- ScInN2 (space group I41/amd), (001) surface, 9.1 Å film: DFT-PBEsol electron affinity χ 3.7 eV
- SiO2 (space group C2), O-site N (site 5 of 5), with 6.25% nitrogen: DFT (r2SCAN) net spin magnetisation per cell 1 Bohr magnetons
- MoSeTe (space group Pm), two-dimensional crystal, 2-layer: PBE+D3(BJ) DOS near E_F (about ±0.2 eV) 0.296 states/eV per atom
- Na9Sb2P (space group C2/m): hybrid DFT (HSE06) computed width of the largest electronic gap close to E_F 1.114 eV, computed energy separation between the highest filled and lowest empty states 1.114 eV